Calculated properties

When [Fe(CH3O3S)(H2O)5]²⁺(aq) (octahedral, sextet, ligand bound by 1 sulfuryl O; ligand, in any protonation state: methanesulfonate) is calculated with B3LYP-D4/C-PCM with 12 explicit outer waters, the mean bond length from Fe to the ligand's sulfuryl O is 1.974 Å, the average Fe–OH₂ bond length is 2.044 Å, the number of H-bonds donated by the solute to the outer waters is 10 and the count of accepted hydrogen bonds from outer-sphere water is 2.